Computed values

r²SCAN run on Ta2O5 in Pbam finished: cohesive energy with spin-orbit coupling = 7.15 eV/atom; vs experiment: Ta2O5 (rhombic): cohesive energy = 7.1745 eV per atom (0 K)
r²SCAN run on HfO4Zr in P21/c, No. 14 finished: cohesive energy with spin-orbit coupling = 7.55 eV/atom